{"formula": "NbWS4", "sg": "P-6m2", "case": "Ta-for-Nb substitution (Ta_Nb), on 1 of 4 sublattice sites", "xc": "vdW-DF", "density of states within about 0.4 eV of the Fermi energy [states/eV per atom]": 0.356}